Relaxed structures from a DFT study of atomic H adsorbed on Al/Rh-terminated RhAl(110) precovered with 9.9 F per nm²

They can include metastable forms and reference structures, such as a clean host or a free molecule. Learned potentials proposed many of the starting structures, and made any amorphous part.

A slab (Al32F10HRh32), relaxed in rev-vdW-DF2 with the first 32 atoms held:
75
Lattice="10.3569 0 0 -3.4523 9.7646 0 0 0 22.5" pbc="T T F"
Rh 0.863 1.221 6
Al 3.452 1.221 6
Rh 6.042 1.221 6
Al 8.631 1.221 6
Al 0 3.662 6
Rh 2.589 3.662 6
Al 5.178 3.662 6
Rh 7.768 3.662 6
Rh -0.863 6.103 6
Al 1.726 6.103 6
Rh 4.315 6.103 6
Al 6.905 6.103 6
Al -1.726 8.544 6
Rh 0.863 8.544 6
Al 3.452 8.544 6
Rh 6.042 8.544 6
Al 0 0 8.114
Rh 2.589 0 8.114
Al 5.178 0 8.114
Rh 7.768 0 8.114
Rh -0.863 2.441 8.114
Al 1.726 2.441 8.114
Rh 4.315 2.441 8.114
Al 6.905 2.441 8.114
Al -1.726 4.882 8.114
Rh 0.863 4.882 8.114
Al 3.452 4.882 8.114
Rh 6.042 4.882 8.114
Rh -2.589 7.324 8.114
Al 0 7.324 8.114
Rh 2.589 7.324 8.114
Al 5.179 7.324 8.114
Rh 0.839 1.231 10.193
Al 3.446 1.209 10.235
Rh 6.026 1.199 10.192
Rh 2.612 3.637 10.201
Al 5.209 3.619 10.217
Al 0.01 3.678 10.198
Rh 7.804 3.656 10.173
Rh -0.839 6.102 10.205
Al 1.742 6.109 10.184
Rh 4.357 6.078 10.186
Al 6.921 6.073 10.222
Al -1.727 8.526 10.196
Rh 0.869 8.545 10.229
Al 3.467 8.553 10.2
Rh 6.05 8.562 10.212
Al 8.58 1.224 10.265
Rh 1.01 4.845 12.127
Rh -2.498 7.219 12.137
Rh 2.736 7.236 12.113
Rh -0.864 9.683 12.144
Rh 4.332 2.405 12.186
Rh -0.845 2.493 12.249
Rh 6.069 4.793 12.15
Rh 4.389 9.653 12.201
Al 10.286 0.064 12.503
Al 1.67 2.437 12.522
Al 5.225 7.263 12.474
Al 3.471 4.864 12.573
Al 0.013 7.302 12.583
Al 1.62 9.682 12.601
Al -1.611 4.927 12.776
F 6.187 2.909 13.622
F 6.312 0.353 13.759
H -0.472 2.372 13.818
F -0.269 5.954 13.835
F 1.152 8.177 13.769
F 0.978 0.071 13.893
F 6.209 7.479 13.891
F 2.595 2.563 13.978
Al 7.837 2.611 14.132
F 4.28 5.133 14.063
F 8.107 4.404 14.422
F 7.976 1.804 15.565

A slab (Al32F10HRh32), relaxed in rev-vdW-DF2 with the first 32 atoms held:
75
Lattice="10.3569 0 0 -3.4523 9.7646 0 0 0 22.5" pbc="T T F"
Rh 0.863 1.221 6
Al 3.452 1.221 6
Rh 6.042 1.221 6
Al 8.631 1.221 6
Al 0 3.662 6
Rh 2.589 3.662 6
Al 5.178 3.662 6
Rh 7.768 3.662 6
Rh -0.863 6.103 6
Al 1.726 6.103 6
Rh 4.315 6.103 6
Al 6.905 6.103 6
Al -1.726 8.544 6
Rh 0.863 8.544 6
Al 3.452 8.544 6
Rh 6.042 8.544 6
Al 0 0 8.114
Rh 2.589 0 8.114
Al 5.178 0 8.114
Rh 7.768 0 8.114
Rh -0.863 2.441 8.114
Al 1.726 2.441 8.114
Rh 4.315 2.441 8.114
Al 6.905 2.441 8.114
Al -1.726 4.882 8.114
Rh 0.863 4.882 8.114
Al 3.452 4.882 8.114
Rh 6.042 4.882 8.114
Rh -2.589 7.324 8.114
Al 0 7.324 8.114
Rh 2.589 7.324 8.114
Al 5.179 7.324 8.114
Rh 0.832 1.224 10.164
Al 3.454 1.213 10.238
Rh 6.017 1.204 10.193
Rh 2.623 3.649 10.172
Al 5.209 3.634 10.205
Rh 7.81 3.646 10.18
Al 0.007 3.673 10.205
Rh -0.83 6.091 10.211
Al 1.74 6.101 10.188
Rh 4.352 6.079 10.207
Al 6.914 6.09 10.205
Al -1.733 8.544 10.192
Al 3.466 8.546 10.189
Rh 0.849 8.553 10.231
Rh 6.042 8.567 10.238
Al 8.59 1.221 10.267
Rh 1.044 4.811 12.145
Rh 6.126 4.797 12.128
Rh -2.465 7.228 12.121
Rh 2.682 7.252 12.102
Rh 4.333 2.464 12.199
Rh -0.896 9.721 12.169
Rh 4.334 9.686 12.184
Rh -0.8 2.438 12.271
Al 1.751 2.415 12.307
Al 5.232 7.277 12.527
Al 0.031 7.302 12.578
Al 1.584 9.715 12.603
Al -1.579 4.901 12.746
Al 10.272 0.017 12.777
Al 3.533 4.961 12.828
F 6.21 2.953 13.661
F 6.27 0.394 13.766
F -0.248 5.946 13.821
F 1.098 8.221 13.79
F 6.267 8.209 13.777
H -0.472 2.4 13.853
F 4.735 6.043 13.867
F 1.152 0.285 14.004
Al 7.861 2.598 14.128
F 3.342 3.756 14.076
F 8.168 4.386 14.417
F 7.987 1.784 15.565

A slab (Al32F10HRh32), relaxed in rev-vdW-DF2 with the first 32 atoms held:
75
Lattice="10.3569 0 0 -3.4523 9.7646 0 0 0 22.5" pbc="T T F"
Rh 0.863 1.221 6
Al 3.452 1.221 6
Rh 6.042 1.221 6
Al 8.631 1.221 6
Al 0 3.662 6
Rh 2.589 3.662 6
Al 5.178 3.662 6
Rh 7.768 3.662 6
Rh -0.863 6.103 6
Al 1.726 6.103 6
Rh 4.315 6.103 6
Al 6.905 6.103 6
Al -1.726 8.544 6
Rh 0.863 8.544 6
Al 3.452 8.544 6
Rh 6.042 8.544 6
Al 0 0 8.114
Rh 2.589 0 8.114
Al 5.178 0 8.114
Rh 7.768 0 8.114
Rh -0.863 2.441 8.114
Al 1.726 2.441 8.114
Rh 4.315 2.441 8.114
Al 6.905 2.441 8.114
Al -1.726 4.882 8.114
Rh 0.863 4.882 8.114
Al 3.452 4.882 8.114
Rh 6.042 4.882 8.114
Rh -2.589 7.324 8.114
Al 0 7.324 8.114
Rh 2.589 7.324 8.114
Al 5.179 7.324 8.114
Rh 0.815 1.234 10.232
Al 3.453 1.24 10.229
Rh 6.013 1.2 10.195
Al 8.593 1.227 10.222
Rh 2.592 3.646 10.154
Al 5.184 3.636 10.219
Al -0.009 3.672 10.206
Rh 7.765 3.673 10.16
Rh -0.821 6.093 10.218
Al 1.75 6.092 10.21
Rh 4.35 6.084 10.188
Al 6.915 6.112 10.205
Al -1.724 8.544 10.162
Rh 0.873 8.54 10.226
Al 3.457 8.546 10.184
Rh 6.033 8.564 10.233
Rh 6.132 4.836 12.116
Rh 2.744 7.238 12.119
Rh -2.44 7.274 12.116
Rh -0.859 9.712 12.123
Rh 9.34 2.539 12.223
Rh 4.209 2.558 12.204
Rh 1.032 4.744 12.159
Rh 4.326 9.695 12.187
Al 10.326 0.027 12.529
Al 1.713 2.37 12.46
H 7.905 1.716 12.595
Al 0.083 7.271 12.562
Al 5.301 7.304 12.569
Al 1.604 9.753 12.571
Al -1.602 4.979 12.805
Al 3.545 4.991 13.065
F 6.198 0.439 13.808
F 0.851 1.179 13.755
F 1.104 8.229 13.762
F 6.431 8.434 13.758
F -0.275 5.965 13.851
F 4.944 6.122 13.932
F 5.93 3.038 14.015
Al 7.612 2.765 14.204
F 8.093 4.481 14.489
F 2.986 4.414 14.554
F 8.188 1.837 15.444

A slab (Al32F10HRh32), relaxed in rev-vdW-DF2 with the first 32 atoms held:
75
Lattice="10.3569 0 0 -3.4523 9.7646 0 0 0 22.5" pbc="T T F"
Rh 0.863 1.221 6
Al 3.452 1.221 6
Rh 6.042 1.221 6
Al 8.631 1.221 6
Al 0 3.662 6
Rh 2.589 3.662 6
Al 5.178 3.662 6
Rh 7.768 3.662 6
Rh -0.863 6.103 6
Al 1.726 6.103 6
Rh 4.315 6.103 6
Al 6.905 6.103 6
Al -1.726 8.544 6
Rh 0.863 8.544 6
Al 3.452 8.544 6
Rh 6.042 8.544 6
Al 0 0 8.114
Rh 2.589 0 8.114
Al 5.178 0 8.114
Rh 7.768 0 8.114
Rh -0.863 2.441 8.114
Al 1.726 2.441 8.114
Rh 4.315 2.441 8.114
Al 6.905 2.441 8.114
Al -1.726 4.882 8.114
Rh 0.863 4.882 8.114
Al 3.452 4.882 8.114
Rh 6.042 4.882 8.114
Rh -2.589 7.324 8.114
Al 0 7.324 8.114
Rh 2.589 7.324 8.114
Al 5.179 7.324 8.114
Rh 0.849 1.219 10.16
Al 3.464 1.212 10.236
Rh 6.014 1.204 10.19
Al 5.206 3.638 10.205
Rh 7.792 3.649 10.175
Al 0.01 3.679 10.19
Rh 2.623 3.652 10.176
Rh -0.828 6.086 10.223
Al 1.733 6.088 10.202
Rh 4.35 6.084 10.205
Al 6.913 6.094 10.208
Al -1.732 8.54 10.186
Al 3.465 8.546 10.194
Rh 0.852 8.551 10.231
Rh 6.041 8.569 10.234
Al 8.601 1.227 10.258
Rh 6.118 4.806 12.131
Rh -2.476 7.244 12.122
Rh 2.676 7.241 12.107
Rh -0.795 2.494 12.217
Rh 4.344 2.468 12.206
Rh 1.023 4.773 12.204
Rh -0.894 9.712 12.166
Rh 4.343 9.708 12.184
Al 1.79 2.378 12.274
Al 5.23 7.295 12.546
Al 0.033 7.311 12.572
Al 1.592 9.717 12.606
Al 10.246 0.042 12.776
Al -1.617 4.921 12.777
Al 3.533 4.976 12.854
H 0.34 3.264 13.293
F 6.202 2.951 13.693
F 6.27 0.403 13.773
F -0.313 6.016 13.838
F 1.114 8.229 13.786
F 6.313 8.217 13.78
F 4.738 6.072 13.888
F 1.119 0.415 13.98
Al 7.87 2.57 14.066
F 3.408 3.744 14.078
F 8.187 4.353 14.441
F 8.161 1.72 15.46

A slab (Al32F10HRh32), relaxed in rev-vdW-DF2 with the first 32 atoms held:
75
Lattice="10.3569 0 0 -3.4523 9.7646 0 0 0 22.5" pbc="T T F"
Rh 0.863 1.221 6
Al 3.452 1.221 6
Rh 6.042 1.221 6
Al 8.631 1.221 6
Al 0 3.662 6
Rh 2.589 3.662 6
Al 5.178 3.662 6
Rh 7.768 3.662 6
Rh -0.863 6.103 6
Al 1.726 6.103 6
Rh 4.315 6.103 6
Al 6.905 6.103 6
Al -1.726 8.544 6
Rh 0.863 8.544 6
Al 3.452 8.544 6
Rh 6.042 8.544 6
Al 0 0 8.114
Rh 2.589 0 8.114
Al 5.178 0 8.114
Rh 7.768 0 8.114
Rh -0.863 2.441 8.114
Al 1.726 2.441 8.114
Rh 4.315 2.441 8.114
Al 6.905 2.441 8.114
Al -1.726 4.882 8.114
Rh 0.863 4.882 8.114
Al 3.452 4.882 8.114
Rh 6.042 4.882 8.114
Rh -2.589 7.324 8.114
Al 0 7.324 8.114
Rh 2.589 7.324 8.114
Al 5.179 7.324 8.114
Rh 0.836 1.229 10.195
Al 3.454 1.233 10.219
Rh 6.04 1.191 10.185
Rh 2.614 3.633 10.236
Al 5.22 3.634 10.181
Rh 7.816 3.647 10.181
Al 0.013 3.665 10.211
Rh -0.863 6.108 10.219
Al 1.728 6.099 10.163
Rh 4.346 6.07 10.193
Al 6.928 6.092 10.217
Rh 0.85 8.55 10.212
Al 3.459 8.547 10.189
Al -1.727 8.551 10.213
Rh 6.043 8.556 10.189
Al 8.591 1.218 10.281
Rh 2.639 0.009 12.141
Rh 6.125 4.791 12.123
Rh 0.959 4.876 12.123
Rh 2.647 7.242 12.084
Rh 4.44 2.434 12.151
Rh -2.553 7.303 12.167
Rh 4.395 9.594 12.195
Rh -0.814 2.451 12.282
Al 5.214 7.222 12.42
Al 10.334 0.059 12.56
Al 3.523 4.923 12.615
Al -0.025 7.357 12.577
Al 1.672 9.689 12.599
Al 1.748 2.546 12.723
Al -1.629 4.936 12.758
F 6.181 2.901 13.68
F 6.351 0.336 13.785
F -0.35 6.019 13.829
F 4.635 6 13.798
F 1.1 8.218 13.784
F 1.924 1.304 13.948
H -0.534 2.273 13.865
F 2.995 3.695 13.862
F 7.024 8.841 13.988
Al 7.847 2.594 14.149
F 8.126 4.39 14.418
F 7.96 1.838 15.616

A slab (Al32F10Rh32), relaxed in rev-vdW-DF2 with the first 32 atoms held:
74
Lattice="10.3569 0 0 -3.4523 9.7646 0 0 0 22.5" pbc="T T F"
Rh 0.863 1.221 6
Al 3.452 1.221 6
Rh 6.042 1.221 6
Al 8.631 1.221 6
Al 0 3.662 6
Rh 2.589 3.662 6
Al 5.178 3.662 6
Rh 7.768 3.662 6
Rh -0.863 6.103 6
Al 1.726 6.103 6
Rh 4.315 6.103 6
Al 6.905 6.103 6
Al -1.726 8.544 6
Rh 0.863 8.544 6
Al 3.452 8.544 6
Rh 6.042 8.544 6
Al 0 0 8.114
Rh 2.589 0 8.114
Al 5.178 0 8.114
Rh 7.768 0 8.114
Rh -0.863 2.441 8.114
Al 1.726 2.441 8.114
Rh 4.315 2.441 8.114
Al 6.905 2.441 8.114
Al -1.726 4.882 8.114
Rh 0.863 4.882 8.114
Al 3.452 4.882 8.114
Rh 6.042 4.882 8.114
Rh -2.589 7.324 8.114
Al 0 7.324 8.114
Rh 2.589 7.324 8.114
Al 5.179 7.324 8.114
Rh 0.828 1.242 10.237
Al 3.458 1.233 10.214
Rh 6.043 1.185 10.191
Rh 2.611 3.645 10.22
Al 5.206 3.63 10.18
Al -0.004 3.67 10.182
Rh 7.772 3.657 10.169
Rh -0.876 6.125 10.217
Al 1.723 6.1 10.172
Rh 4.332 6.073 10.19
Al 6.922 6.103 10.227
Rh 0.869 8.542 10.212
Al 3.467 8.547 10.2
Al -1.735 8.554 10.192
Rh 6.043 8.552 10.179
Al 8.598 1.212 10.269
Rh 2.574 0.023 12.117
Rh 6.118 4.795 12.116
Rh 0.882 4.873 12.102
Rh 2.635 7.252 12.097
Rh 4.402 2.451 12.162
Rh 9.362 2.56 12.174
Rh -2.585 7.363 12.174
Rh 4.451 9.604 12.207
Al 5.198 7.204 12.438
Al 1.791 2.486 12.546
Al 3.472 4.893 12.624
Al -0.021 7.339 12.558
Al 1.664 9.715 12.559
Al -0.003 0.156 12.801
Al -1.713 4.981 12.812
F 6.332 0.382 13.758
F 0.79 1.642 13.844
F 2.745 3.639 13.831
F 4.533 5.893 13.822
F 0.997 8.317 13.776
F -0.52 6.111 13.872
Al 7.613 2.579 14.02
F 5.909 2.892 13.962
F 7.099 8.78 14.097
F 8.062 4.322 14.444
F 8.232 1.691 15.281
